Simulation summary

With MACE-MPA-0 (machine-learned potential), we obtain for Y3AuZn2Al2Ga (space group No. 38) an aggregate shear-wave velocity VS of 2.636 km/s and a Debye temperature derived from elastic moduli of 318.1 K.

With r2SCAN, we obtain for Ta2RuCoNi4 (space group No. 65) an aggregate shear-wave velocity VS of 3.131 km/s and a Debye temperature derived from elastic moduli of 449.6 K.

Calculations on Mo2As3P (space group No. 1) with PET-OMat-S (machine-learned potential) yield an aggregate shear-wave velocity VS of 3.496 km/s and a Debye temperature derived from elastic moduli of 452.1 K.

Calculations on Be2Zn2TeS3 (space group No. 8) with PET-OMat-S (machine-learned potential) yield an aggregate shear-wave velocity VS of 2.979 km/s and a Debye temperature derived from elastic moduli of 367.5 K.